DFT results

Q: What does GGA-PBEsol give for Ti2N2O [Cmc21]?
A: The bulk modulus is 102 GPa.

Task: estimate the GFN1-xTB (tight binding) result for ordered Si0.5Sn0.25Ge0.25 [P-4m2].
Answer: highest Gamma-point phonon wavenumber of the calculated cell 352.5 cm^-1 and mixing enthalpy with respect to F-43m SiGe and F-43m SiSn -130.0 meV/atom

Task: estimate the r2SCAN meta-GGA result for an ordered In0.6Al0.4P(100) slab [I-4m2] (4.0 Å slab).
Answer: ionisation energy 5.63 eV

Q: What does GGA-PBE give for a Ni2PtFe3(100) slab [Cmmm] (7.3 Å slab)?
A: The average nearest-neighbor distance ⟨d_NN⟩ is 2.484 Å, the separation of the film's two opposite outermost atomic planes is 5.525 Å and the shortest nearest-neighbor distance is 2.434 Å.

Q: What does GGA-PBEsol give for a Sn-for-P substitution in BP [Imm2] (1-in-16 doping, with -1.2% equibiaxial strain parallel to (110)) (remark: doubtful)?
A: The substitution energy E_sub is 3.58 eV.

Q: What does PBE+D3(BJ) give for Mg3S2Te [P31m]?
A: The effective mass of electrons is 0.24 m_e.

Q: What does GGA-PBEsol give for a SnHgN2(11-20) slab [P3m1] (7.1 Å slab)?
A: The γ_surf is 0.82 J m⁻².

Q: What does r2SCAN meta-GGA give for a nanosheet of SnZrS4 [P2/m] (4L)?
A: The ionisation energy is 6.76 eV.

Q: What does GGA-PBE give for an Al2NiRu(110) slab [P4/mmm] (12.6 Å slab)?
A: The E_vac − E_F is 4.80 eV.

Task: estimate the r²SCAN+D3(BJ) result for a S-for-N substitution (site 4 of 5) in ordered Sc0.4In0.4Ga0.2N [Cm] (substitution level 1/15).
Answer: substitution energy E_sub 1.67 eV

Q: What does PBE+D3(BJ) give for NaLiH8N6C6O8 [P1]?
A: The computed band gap is 4.58 eV.

Q: What does GGA-PBEsol give for a neutral Mo vacancy in MoSi3C4 [P3m1] (32-atom cell, from the pure elements)?
A: The formation energy E_f is 2.88 eV.

Task: estimate the DFT-LDA result for an In-for-Sn substitution in SnHfS2Se2 [P3m1] (substitution level 1/4) (remark: doubtful: the moment doesn't fit the electron count, so bands are partly filled on this k-mesh).
Answer: net spin magnetic moment per cell 0.778 μB and highest spin moment of any atom 0.112 μB

Task: estimate the HSE06 hybrid DFT result for a Ge-for-Si substitution in ordered MgSn0.5Si0.5N2 [I-4] (substitution level 1/4).
Answer: computed largest eigenvalue gap in the neighborhood of the Fermi level 3.500 eV and computed energy of the lowest unoccupied state relative to the highest occupied state 3.500 eV

Task: estimate the SevenNet-l3i5 (machine-learned potential) result for HfTiZr2O8 [P1].
Answer: atomic volume 11.7 Å3/atom

Task: estimate the HSE06@PBE result for a SnGeSi4(100) slab [Imm2] (film thickness: 6.0 Å, termination: H).
Answer: computed minimum direct band gap 1.793 eV

Q: What does r2SCAN meta-GGA give for the (11-20) surface of Al2NP [P3m1] (6.9 Å film)?
A: The average nearest-neighbor distance ⟨d_NN⟩ is 1.955 Å, the separation of the film's two opposite outermost atomic planes is 6.308 Å and the shortest nearest-neighbor distance is 1.799 Å.

Task: estimate the DFT-LDA result for a nanosheet of ZrAsBr [P3m1] (1-layer slab).
Answer: effective mass of electrons 1.60 m_e

Q: What does r2SCAN meta-GGA give for a neutral Sb antisite on the Te site (site 3 of 9) in a sheet of Bi2Sb4Te9 (30 atoms/cell)?
A: The E_vac − E_F is 5.19 eV.

Task: estimate the GGA-PBE result for a Heusler GaMnCo2(110) slab [Fm-3m] (6.1 Å slab).
Answer: E_vac − E_F 4.66 eV

Q: What does GGA-PBE give for a neutral Ni antisite on the Lu site in AlNiReLu [F-43m] (32-atom host supercell, chemical potentials taken from the elemental phases) (remark: doubtful: it includes the strain energy of another functional's geometry)?
A: The formation energy E_f is -0.93 eV.

Q: What does MACE-MPA-0 (machine-learned potential) give for Li substituting for Pt (next to 5 Al, 3 Cu and 3 Pt) in Pt2CuAl2 [P3m1] (1 in 12)?
A: The substitution energy E_sub is 1.12 eV.

Task: estimate the AM05 result for a neutral Be vacancy (site 3 of 10) in Be24HfMn [C2/m] (26-atom cell, from the pure elements) (remark: doubtful: it includes the strain energy of another functional's geometry).
Answer: formation energy E_f 1.51 eV

Task: estimate the GGA-PBE result for a SnPbTe2(010) slab [C2/m] (11.5 Å slab).
Answer: ionisation energy 4.35 eV